Calculated properties

When an O atom (bonded to 3 Ga; 1.92 Å from the defect) at an O vacancy holding two H (charge +2; as one H on metal and a hydroxyl; the missing O was bonded to 1 In, 1 Ga and 1 Zn; nearest metals Ga at 2.0 Å, In at 2.2 Å, Zn at 2.2 Å, Ga at 3.2 Å and Ga at 3.8 Å) in amorphous In-Ga-Zn oxide (In:Ga:Zn = 1:4:1) is calculated with LAK on r2SCAN geometries (remark: such values missed their lab check; a learned potential made the glass), the quadrupole coupling C_Q of ¹⁷O is 3.14 MHz.
When an O atom (bonded to 2 In and 1 Ga at 1.83 to 2.16 Å) in amorphous ternary oxide containing indium and gallium in a mole ratio of 2 to 1 (no defects, quench #5) is calculated with HSE06 on r2SCAN geometries (remark: such values missed their lab check; a learned potential made the glass), the quadrupole coupling C_Q of ¹⁷O is 5.56 MHz.
We ran HSE06 on r2SCAN geometries on an O atom (bonded to 2 Ga and 1 Zn at 1.82 to 1.93 Å) (the higher in coupling of 2 such) in amorphous indium gallium zinc oxide with an atomic ratio of In:Ga:Zn = 1:2:1 (no defects, quench #7) (remark: such values missed their lab check; a learned potential made the glass) and found that its quadrupole coupling C_Q of ¹⁷O is 5.61 MHz.
We ran r²SCAN on an O atom (bonded to 1 In, 2 Ga and 1 Zn; to 1 In, 1 Ga and 2 Zn without the defect; 3.15 Å from the defect) at an O vacancy (charge +2; the missing O was bonded to 2 In and 1 Ga; nearest metals Ga at 2.3 Å, In at 2.5 Å, Zn at 2.6 Å, In at 2.9 Å and Zn at 3.2 Å) in amorphous InGaZnO4 (cooled at 3 K/ps) (remark: such values missed their lab check; a learned potential made the glass; includes a lasting rearrangement of the glass) and found that its quadrupole coupling C_Q of ¹⁷O is 2.76 MHz and its field-gradient asymmetry η is 0.37.
When an O atom (bonded to 4 Zn at 1.93 to 2.00 Å) in amorphous indium gallium zinc oxide with an atomic ratio of In:Ga:Zn = 1:3:6 (no defects, quench #6) is calculated with r²SCAN (remark: such values missed their lab check; a learned potential made the glass), the quadrupole coupling C_Q of ¹⁷O is -2.69 MHz and the field-gradient asymmetry η is 0.85.
When an O atom (bonded to 1 In and 2 Ga at 1.83 to 2.12 Å) in amorphous indium gallium zinc oxide with an atomic ratio of In:Ga:Zn = 3:2:1 (no defects, quench #6) is calculated with HSE06 on r2SCAN geometries (remark: such values missed their lab check; a learned potential made the glass), the quadrupole coupling C_Q of ¹⁷O is 5.30 MHz.
When an O atom (bonded to 4 Zn; 3.41 Å from the defect) at an O vacancy holding one H (charge +1; as H on metal; the missing O was bonded to 1 Ga and 3 Zn; nearest metals Zn at 1.7 Å, Zn at 2.1 Å, Zn at 2.2 Å, Ga at 3.0 Å and Zn at 3.4 Å) in amorphous ternary oxide containing gallium and zinc in a mole ratio of 1 to 5 is calculated with HSE06 on r2SCAN geometries (remark: such values missed their lab check; a learned potential made the glass), the quadrupole coupling C_Q of ¹⁷O is -1.61 MHz.
We ran r²SCAN on an O atom (bonded to 1 In and 1 Ga at 1.81 to 2.07 Å) in amorphous ternary oxide containing indium and gallium in a mole ratio of 1 to 2 (no defects, quench #4) (remark: such values missed their lab check; a learned potential made the glass) and found that its quadrupole coupling C_Q of ¹⁷O is -5.85 MHz and its field-gradient asymmetry η is 0.89.